First-principles data

formula; case; theory; remark; result
scission of surface-bound CHNC(CH₃)NC into surface-bound CH₃C(N)NC and CH on the Al/Ru termination of RuAl(110); -; r²SCAN+rVV10//rev-vdW-DF2; "not checked against measurements; the slab's lower magnetic state isn't used"; ΔE_rxn (species adsorbed separately) -0.35 eV
La₂Hf₂O₇ glass; reaction Hf-O + NH3 → Hf-NH2 + H-O of one molecule with one Hf-O bond, lowest found in a search over such bonds; rev-vdW-DF2 on r²SCAN+rVV10 geometries; "the same calculation in r2SCAN+rVV10 missed its lab check on reaction energies; a learned potential made the glass; the search is unsure in glasses with a metal; the attacked bond doesn't fully break"; energy change on reaction, starting from the free gas and the gas-free glass (negative when favoured) 0.23 eV
reaction SiH3Cl* → SiH2Cl* + H* on Si-terminated IrSi(011) (axes b < a < c) precovered with 4.4 PF3 per nm²; 1.57 nm² cell; optB88-vdW//rev-vdW-DF2; not checked against measurements; ΔE_rxn (species adsorbed separately) -0.47 eV
amorphous SrTiO3; reaction Sr-O + HF → Sr-F + H-O of one molecule with one Sr-O bond, at one 2.55 Å bond picked for a low transition state, with the attacked Sr bonded to 6 O, and the leaving O to 1 Ti and 3 Sr at angles of 93°, 100° and 143° to the bond; rev-vdW-DF2 on r²SCAN+rVV10 geometries; "the same calculation in r2SCAN+rVV10 missed its lab check on reaction energies; a learned potential made the glass; other bonds change too; the search is unsure in glasses with a metal; the molecule falls apart with no barrier; the attacked bond doesn't fully break"; energy change on reaction, starting from the free gas and the gas-free glass (negative when favoured) -1.52 eV
scission of surface-bound HfH(NH₂)Cl₂ into surface-bound HfHCl₂ and NH₂ on the Hf/N termination of HfN(100); -; r²SCAN+rVV10//rev-vdW-DF2; this method puts whole depositions too far uphill; ΔE_rxn (species adsorbed separately) 1.21 eV
reaction Cu(CF3C(O)CC(CF3)O)(vtms)* → Cu(vtms)* + CF3C(O)CC(CF3)O* on Al/Cu-terminated η2-CuAl(001) (axes b < c < a); vtms: vinyltrimethylsilane, SiC5H12; optB88-vdW//rev-vdW-DF2; this method puts whole depositions too far uphill; ΔE_rxn (species adsorbed separately) -0.74 eV
reaction of adsorbed MoBr₄ with adsorbed SiCl₃ to adsorbed MoBr₃ and adsorbed SiBrCl₃ on Si-terminated hexagonal MoSi₂(101̄1); -; rev-vdW-DF2; "this method puts whole depositions too far uphill; the surface itself rearranges"; ΔE_rxn (species adsorbed separately) 0.40 eV
*Al(CH₂CHCH₂)Cl → *Al(CH₂CHCH₂) + *Cl on Ni₂Al₃(101̄1) (Al-terminated); -; RPBE//rev-vdW-DF2; this method puts whole depositions too far uphill; ΔE_rxn (species adsorbed separately) -0.07 eV
a-HfO₂ surface, no adsorbates; etch step SF4(g) → 2 F (each on 1 Hf) + SF2 (on 1 O), with the surface's O-Hf formed, and Hf-O and Hf-O parted (SF4 breaking its S-F bond), 1.19 nm² cell; r²SCAN+rVV10; "not checked against measurements; one patch of a glass that a learned potential made"; energy of reaction, separated reactants to product -3.60 eV
amorphous Si4O5N2; reaction Si-O + HBr → Si-Br + H-O of one molecule with one Si-O bond, at one 1.62 Å bond picked for a low transition state, with the attacked Si bonded to 2 O and 2 N, and the leaving O to 2 Si at an angle of 132° to the bond; PBE0-D3(BJ) on r²SCAN+rVV10 geometries; "the same calculation in r2SCAN+rVV10 missed its lab check on reaction energies; a learned potential made the glass; the attacked bond doesn't fully break"; energy change on reaction, starting from the free gas and the gas-free glass (negative when favoured) 0.07 eV
SiCl₃F* → SiCl₃* + F* on Si-terminated HfSi(210) (b < c < a); -; optB88-vdW//rev-vdW-DF2; not checked against measurements; ΔE_rxn (species adsorbed separately) -1.82 eV
C–O bond scission in adsorbed CO on NbSi₂(101̄2) (Si-terminated) with 13.7 extra Si atoms per nm²; 1.53 nm² cell; r²SCAN+rVV10//rev-vdW-DF2; "not checked against measurements; the surface itself rearranges; the layer has a lower arrangement that the search missed"; ΔE_rxn (species adsorbed separately) -1.47 eV
reaction Co(tmeda)Cl2* + H* → Co(tmeda)Cl* + HCl* on Co/Si-terminated CoSi2(110); tmeda: tetramethylethylenediamine; r²SCAN+rVV10//rev-vdW-DF2; this method puts whole depositions too far uphill; ΔE_rxn (species adsorbed separately) 0.60 eV
cleavage of one I atom from adsorbed CH₃I to form CH₃* and I* on the Sc/Si termination of ScSi(010) (axes chosen so that c < a < b); -; rev-vdW-DF2; not checked against measurements; ΔE_rxn (species adsorbed separately) -2.32 eV
low quartz SiO₂(101̄0) with 7.6 vicinal silanols per square nanometre; "etch step (*O)SiF3 + HF(g) → *OH + SiF4(g) (HF breaking the last Si-O back bond, with a neighbouring group of the surface as the proton's relay; once the site has reacted with 2 HF), 1.31 nm² cell"; rev-vdW-DF2//r²SCAN+rVV10; "not checked against measurements; other bonds change too"; "energy of the separated products relative to the separated reactants -0.03 eV; relative energy of the adsorbed product state (separated reactants = 0) -0.29 eV"
Ge(110) with a monolayer of H (one on each outermost Ge atom); etch step (*Ge)(*GeH)2Ge• + BCl3(g) → (*Ge)(*GeH)2GeCl + BCl2(g) (the dangling bond taking Cl from BCl3), 1.36 nm² cell; HSE06-D3(BJ)//r²SCAN+rVV10 with a ωB97M-V cluster correction; "not checked against measurements; the product is barely a minimum"; "relative energy of the adsorbed product state (separated reactants = 0) 1.09 eV; desorption energy of the gas-phase product 0.29 eV"